First-principles data

Compound; Case; Theory; Remark; Minimum bond distance r_min(Si–Si) [angstrom]; Maximum bond distance r_max(Si–Si) [angstrom]; Surface–adsorbate Si–Ti bond length [angstrom]
unpassivated silicon (100) in the p(2×2) tilted-dimer structure; "surface Si atom (bonded to 4 Si, and to Ti of the adsorbate; 1.6 Å below the adsorbate-free surface's top heavy atom) beside reacted TiI4 (split into I3Ti (on Si) and I (on Si)), coverage 0.85 per nm²"; r2SCAN+rVV10; other products may be lower; 2.33; 2.37; 2.98